Simulation summary

HSEsol+SOC run on Ru1 Ta3 (space group Immm, #71) finished: density of states within about 0.2 eV of the Fermi level = 0.363 states/eV per atom, mean Fermi velocity = 6.164 10⁵ m/s
r²SCAN-L run on Ag4 Sc1 Y1 (space group Cmmm, #65) finished: density of states within about 0.2 eV of the Fermi level = 0.419 states/eV per atom
WC run on Mo3 V4 (space group R-3m, #166) finished: density of states within about 0.2 eV of the Fermi level = 0.872 states/eV per atom
r²SCAN+rVV10 run on Ba2 O4 Ta1 (space group I4/mmm, #139), at 2 GPa finished: density of states within about 0.2 eV of the Fermi level = 0.286 states/eV per atom